Ba3MnNb2O9 (P-3m1) by r2SCAN+U -> maximum phonon frequency 800 cm⁻¹, highest LO phonon frequency at Γ 790 cm⁻¹, mean phonon frequency 291 cm⁻¹, first-moment Debye temperature 559 K, maximum phonon gap 59 cm⁻¹, vibrational energy at 0 K 54.2 meV per atom
MgFeF5 (P2_1/c) by r2SCAN+U -> maximum phonon frequency 705 cm⁻¹, highest LO phonon frequency at Γ 705 cm⁻¹, mean phonon frequency 299 cm⁻¹, first-moment Debye temperature 574 K, maximum phonon gap 0 cm⁻¹, vibrational energy at 0 K 55.7 meV per atom
Al2(HPO3)3 (P63/m) by r2SCAN -> maximum phonon frequency 2545 cm⁻¹, mean phonon frequency 699 cm⁻¹, first-moment Debye temperature 1341 K, maximum phonon gap 1219 cm⁻¹, vibrational energy at 0 K 130.0 meV per atom, specific isochoric heat capacity cv at T = 298 K 0.782 J/(g K)
marinite Li2Fe(SO4)2 by r2SCAN+U -> maximum phonon frequency 1248 cm⁻¹, mean phonon frequency 496 cm⁻¹, first-moment Debye temperature 952 K, maximum phonon gap 334 cm⁻¹, vibrational energy at 0 K 92.2 meV per atom, specific isochoric heat capacity cv at T = 298 K 0.806 J/(g K)